Computed values

Calculations on an isolated neutral P–Mn atom pair (lowest electronic state found, spin-unrestricted) with scalar-relativistic Hartree-Fock (remark: unlike r2SCAN's) yield a N↑ − N↓ at 0.9 Å separation of 4, a N↑ − N↓ at 1 Å separation of 6, a N↑ − N↓ at 1.1 Å separation of 6, a N↑ − N↓ at 1.2 Å separation of 6, a N↑ − N↓ at 1.3 Å separation of 6 and a N↑ − N↓ at 1.4 Å separation of 4. With PBEsol + Boltzmann transport, we obtain for ε-NiIn [P6/mmm] (remark: the same calculation in r2SCAN missed its lab check) an electron-phonon resistivity at 373 K along [100] of 29.6 uOhm cm, a phonon-limited electrical resistivity along c at 373 K of 4.40 uOhm cm and a ρph,avg at 373 K (average over directions) of 10.2 uOhm cm. Calculations on the reaction Co(Me2amd)* + Cl* → Co vacancy + CoCl(Me2amd)(g) (Me2amd = N,N'-dimethylacetamidinate) at a top Co atom (originally bonded to 5 Cl) on CoCl2 (10-14) (1.49 nm² cell) with rev-vdW-DF2//r²SCAN+rVV10 (remark: not checked against measurements; another spin state is close in energy; its electronic state is in doubt) yield an etch product desorption energy of 2.08 eV. Calculations on missing O atom near the interface of amorphous ZrO2 with amorphous Al2O3 (3.1 Å into the amorphous Al2O3 from interface 2, at a site bonded to 3 Al) with HSE06 (remark: one site in one model) yield a spin-only total magnetic moment of the supercell, charge state 0 of 0.00 Bohr magnetons and a closest Al–Al distance across the vacancy at charge 0 of 2.77 Å. Calculations on non-defect O atom near the interface of a-In2O3 with an a-HfO2 overlayer (1.7 Å into the amorphous HfO2 from interface 2, total charge +1, reaction: O-H → H on another O, sought towards the channel's middle) with HSE06 (remark: one path at one site in one model; the products have a lower arrangement; not checked against measurements) yield a reverse barrier of 0.07 eV and a reaction energy (negative = exothermic) of 0.05 eV. With r²SCAN+rVV10//rev-vdW-DF2, we obtain for CH3O(ads) → HCHO(ads) + H(ads) on Si-terminated PtSi(011) (axes b < a < c) (remark: the same calculation in rev-vdW-DF2 missed its lab check) a forward barrier Ea,fwd, referenced to the adsorbed reactant of 1.42 eV. With optB88-vdW//r²SCAN+rVV10, we obtain for the reaction F* + aniline → NHPh* + HF on amorphous HfO2 with 6.7 × 10¹⁴ F atoms/cm² (1.19 nm² cell) (remark: r2SCAN+rVV10 missed its lab check on barriers; one patch of a glass that a learned potential made; the slab has a lower form) a transition-state level, with the zero of energy at the separated reactants of 0.69 eV. With LAK on r²SCAN geometries, we obtain for an In atom (with a share of the trapped electrons; neighbours O at 2.17, 2.30, 2.33, 2.36 and 2.43 Å; nearest metal Ga at 2.76 Å; 2.96 Å from the defect) at interstitial H (charge -1; as a hydroxyl; nearest metals Zn at 2.5 Å, Ga at 2.8 Å, In at 2.8 Å, In at 3.0 Å and In at 3.0 Å) in amorphous multicomponent oxide with In, Ga and Zn cations in a mole ratio of 2:1:1 (remark: such values missed their lab check, which had only other elements; a learned potential made the glass; it may ionize in a larger cell; metals trap two of the electrons, and in HSE06 such forms are almost never as stable as charge +1) a ¹¹⁵In NMR quadrupolar coupling parameter C_Q of -251 MHz and an electric field gradient asymmetry parameter of 0.42. With RPBE//rev-vdW-DF2, we obtain for Si3H8* dissociation to SiH3SiH2SiH2* + H* over Si-precovered, Si-terminated CoSi2(111) (16.1 adatoms/nm²) (1.12 nm² cell) (remark: the clean surface's value is doubtful) a ΔΔE_TS (covered − clean, each vs. gas phase) of 0.35 eV. Calculations on AlH(CH3)2Cl(ads) → Al(CH3)2Cl(ads) + H(ads) on Al3Sc(111) with mixed Al/Sc termination with RPBE//rev-vdW-DF2 (remark: this method puts whole depositions too far uphill) yield a reaction energy with each species adsorbed separately of -0.25 eV. With ωB97M-V/SMD//B3LYP-D4, we obtain for the aqueous cleavage of the Si-H bond of SiH-H on an edge of a ten-atom cage cut from silicon and capped with H, as on a (100) face (a cluster model of silicon) by HF (3 further explicit waters, etchant at 1 mol/L, associative path) (remark: this method missed its lab check; in ωB97M-V/SMD it lies below a neighboring minimum, so is no barrier from that side) a first transition-state Gibbs energy referenced to infinitely separated reactants (silicon–fluorine bond formation and 2 hydrogen transfers, 25 °C) of 74.8 kJ/mol. Calculations on a shorted capacitor of wurtzite Al0.67Sc0.33N (0001) between Pt(111) electrodes (8 cation planes thick, ordered alloy with zigzag chains of the rarer cation, fcc Pt strained to fit the film, abrupt single-domain model, with 1/3 N removed and 1/3 O added for each outermost cation at its top interface, polarized away from the top interface) with LDA on r²SCAN+rVV10 geometries (remark: not checked against measurements) yield a change in electron barrier height at the top interface relative to the stoichiometric interface of 0.15 eV. With r²SCAN+rVV10, we obtain for the etch step (*N)2SiF2 + H2O(g) → (*N)SiF2(OH) + *NH (H2O breaking the Si-N back bond; once the site has reacted with 1 HF; the site also has a dative bond to *NH) on a-Si3N4 (NH2 areal density = 4.3 nm⁻², NH areal density = 4.3 nm⁻²) (at the Si that starts bonded to F at 1.64, F at 1.68, N at 1.86, N at 1.96 and N at 1.97 Å, whose 1.96 Å bond breaks, 1.16 nm² cell) (remark: this method missed its lab check on barriers; a barrierless path may exist; a higher saddle may lie on the way; its edge-sharing tetrahedra may be unusually reactive; one patch of a glass that a learned potential made; one site of one small amorphous model; the saddle covers only a later part of the step; the surface is metastable, as it has a lower form) an activation barrier relative to the adsorbed reactants of 1.14 eV and a transition-state energy minus the sum of the isolated reactant energies of 0.39 eV. With TASK, we obtain for missing O atom near the interface of amorphous HfO2 with amorphous InGaZn4O7 (2.7 Å into the amorphous InGaZn4O7 from interface 1, at a site bonded to 1 Ga + 3 Zn) (remark: one site in one model; a metastable level in HSE06; the glass itself may hold the carrier; the same calculation in HSE06 missed its lab check) a defect level (+1/0) above EV of a-InGaZn4O7 of 1.30 eV. With harmonic transition-state theory on optB88-vdW//rev-vdW-DF2, we obtain for BN(C(CH3)(NCH3))(CH3)_ad → Me-amd_ad + B_ad at the ruthenium (0001) surface (Me-amd: N,N'-dimethylacetamidinate) (remark: the same calculation in rev-vdW-DF2 missed its lab check on barriers) a log10 of the forward rate constant in s⁻¹ at 200 °C of 0.8, a log10 of the forward rate constant in s⁻¹ at 300 °C of 2.9, a log10 of the forward rate constant in s⁻¹ at 400 °C of 4.3 and a log10 of the site-normalized backward rate constant in s⁻¹ at unit coverages, 300 °C of 8.2. Calculations on the gas-phase reaction SnCl4(C2H4) → SnCl4 + C2H4 with ωB97M-V//PBE0-D3(BJ) (remark: not checked against measurements; a ligand is only loosely held) yield a bond dissociation enthalpy (BDE) at 298 K of 10.0 kJ/mol, a reaction Gibbs energy, ΔrG, at T = 298 K and p = 1 bar of -22 kJ/mol, a reaction Gibbs energy, ΔrG, at T = 500 K and p = 1 bar of -46 kJ/mol and a reaction Gibbs energy, ΔrG, at T = 700 K and p = 1 bar of -71 kJ/mol.